Simulation summary

tetragonal (P42/nmc) ZrO2 with Ba on 3.12% of the cation sites and compensating vacancies on 1.56% of the O sites (clamped to the polar phase's (001) plane at 0% biaxial strain, in its own lowest orientation, one quasi-random Zr31BaO63 cell) was studied in r2SCAN+rVV10 (remark: this method missed its lab check), where its energy relative to the polar orthorhombic Pca2_1 film equals 33.4 meV per formula unit.

Within HSE06 on r2SCAN geometries, an O atom (neighbours Ga at 1.86 Å (which has 4 O), Ga at 1.88 Å (4 O), Ga at 1.92 Å (2 O); 2.72 Å from the defect) at an O vacancy holding one H (charge 0; as H on metal; the missing O was bonded to 2 Ga; nearest metals Ga at 1.2 Å, Ga at 2.2 Å, Ga at 3.2 Å, Ga at 3.5 Å and Ga at 3.5 Å) in Ga2O3 in the amorphous state (remark: not checked against measurements; a learned potential made the glass; this form is never the stable one in HSE06) is found to have a ¹⁷O isotropic hfcc of -50.5 MHz, a ¹⁷O hyperfine principal value (smallest in magnitude) of -45.5 MHz, an oxygen-17 principal hyperfine parameter A of intermediate magnitude of -45.7 MHz and a ¹⁷O hyperfine principal value (largest in magnitude) of -60.4 MHz.

the reaction SiOCH(CH2N(CH3)2)(CH3)* → dmap* + Si* on Ni/Si-terminated NiSi(010) (axes b < a < c) (dmap: 1-dimethylamino-2-propoxide) was studied in rev-vdW-DF2 (remark: not checked against measurements), where its energy of reaction with all species adsorbed separately equals -0.28 eV.

A free-standing 0.94 nm thick (110) film of Ta (space group Im-3m) (4 atomic layers) was studied in PBEsol + non-self-consistent spin-orbit coupling on rescaled r2SCAN geometries, where its N(E_F) equals 1.32 states/(eV atom).

Within DFT-LDA, the 8-formula-unit anatase TiO2 supercell with 1 S substituted for O (stress-free, space group Cm, the ideal anatase cell's axes a ≤ b) (remark: not checked against measurements; functionals give different space groups; includes local shifts around the defects) is found to have a mean polar off-centring of titanium along the a axis of 0.076 angstrom, a b component of the average Ti polar displacement of 0.000 angstrom and a mean Ti polar displacement along the c axis of 0.003 angstrom.

the gas-phase dissociation ZnMeBr⁺ → ZnBr⁺ + CH3 was studied in ωB97M-V//ωB97X-D3(BJ) (remark: not checked against measurements), where its fragmentation energy at 0 K equals 1.67 eV.

Within r2SCAN with spin–orbit coupling + Boltzmann transport with a constant mean free path, CaPd3O4 (space group Pm-3n, No. 223) (r2SCAN-relaxed structure) (remark: the same calculation in r2SCAN missed its lab check; it has a gap, or nearly one, in some functional, so may be no metal) is found to have a n_H(295 K) from the magnitude of the mean Hall coefficient of 1.25 ×10²² cm⁻³ and a μ_H/λ at 295 K (mean free path λ in nm) of 0.370 cm² V⁻¹ s⁻¹.

An O atom (bonded to 2 In and 2 Zn; 3.05 Å from the defect) at an O vacancy (charge 0; the missing O was bonded to 1 Ga and 3 Zn; nearest metals Ga at 1.4 Å, Zn at 1.7 Å, Zn at 2.0 Å, Zn at 2.2 Å and In at 2.9 Å) in non-crystalline In–Ga–Zn oxide with [In]:[Ga]:[Zn] = 1:1:2 was studied in DFT (r2SCAN) (remark: such values missed their lab check; a learned potential made the glass), where its electric quadrupole coupling constant C_Q of the O-17 nucleus equals 1.93 MHz and its quadrupolar asymmetry equals 0.06.

An interstitial C atom in corundum (Al2O3) (net magnetization 0 μB (q = +4), 1 μB (q = +3), metastable geometry for q = +3) was studied in hybrid DFT (HSE06) (remark: the same atoms are lower as another defect; an unsure charge correction; such energies were too low in their lab check), where its optical ionization energy (vertical) for electron detrapping from charge +3 equals 4.20 eV and its vertical emission energy for radiative capture of a hole by the defect in charge state +3 equals 3.92 eV.

An O atom (bonded to 1 In, 1 Ga and 2 Zn at 1.84 to 2.57 Å) in a-InGaZnO4 (low density, 5.24 g/cc) (no defects, quench #1) was studied in HSE06 on r2SCAN geometries (remark: such values missed their lab check; a learned potential made the glass), where its electric quadrupole coupling constant C_Q of the O-17 nucleus equals 2.47 MHz.

The impurity-diffusion jump of one silver atom into a neighboring aluminum vacancy in Al (space group Fm-3m, No. 225) (2.83 Å hop along (0, 0.5, 0.5) in fractional coordinates) was studied in r2SCAN + a wind-force scattering model (remark: this method missed its lab check), where its electromigration wind-force coefficient K, Z*_wind × ρ, with j parallel to the jump vector (negative = force in the direction of electron flow) equals -86 micro-ohm cm.

Within hybrid DFT (HSE06), wurtzite Zn0.67Mg0.33O doped with Zr (4.17% of cation sites), charge-compensated by cation vacancies (4.17% of cation sites) (zero external stress, random alloy modelled by one Zn28Mg16Zr2O48 SQS, no domain walls) (remark: not checked against measurements) is found to have a piezoelectric stress constant e33 of 1.43 C/m², a piezoelectric stress constant e31 of -0.44 C/m², a piezoelectric stress constant e15 of -0.34 C/m² and a thin-film piezoelectric stress constant e31,f (clamped) of -1.38 C/m².

Within r2SCAN+rVV10, a free-standing (100)-oriented anatase TiO2 film (I41/amd, 3 cation layers thick) (pristine surface) (remark: the same calculation in HSE06 missed its lab check; it may have no barrier to the lower form; only metastable; the k-mesh can miss a band edge) is found to have a mean bulk-based ionization potential (IP) of the top and bottom surfaces of 7.07 eV.

Interstitial H next to interstitial H in BN (space group F-43m) (in its lowest form at each charge) was studied in DD-r2SCAN (remark: the pair may not be bound; not checked against measurements), where its (+2/0) charge transition level above the VBM equals 2.37 eV, its pressure coefficient of ε(+2/0) − E_V equals -2 meV/GPa and its d[E_C − ε(+2/0)]/dP equals 6 meV/GPa.

Within RPBE on rescaled rev-vdW-DF2 geometries, the tetragonal MoSi2(110) surface (Mo/Si-terminated) containing one Ga-on-Mo point defect 4.6 Å deep (remark: the same calculation in rev-vdW-DF2 missed its lab check on pure metals) is found to have a substitution energy of Ga for Mo (Ga referenced to gas-phase GaH3 minus 3/2 H2, Mo to solid Mo) of 2.93 eV.

Within r2SCAN+rVV10, the reaction Ta(NMe2)5 → C10H29N5Ta* + H* (by C-H scission; Ta(NMe2)5 = pentakis(dimethylamido)tantalum) at a full inhibitor layer of butanethiol (bound by BuSH → C4H9S* + ½ H2; 5.7 per nm²), less one molecule per cell, on clean Ru(0001) (1.57 nm² of surface per supercell) (remark: not checked against measurements; from a constrained structure, not a true saddle) is found to have an E_TS relative to the separated reactants of 3.55 eV, an E_TS − E_IS, with the adsorbed state as initial state (IS) of 4.24 eV and a transition-state destabilization by the inhibitor (positive if raised), inhibited minus uninhibited surface at their respective best sites of 5.69 eV.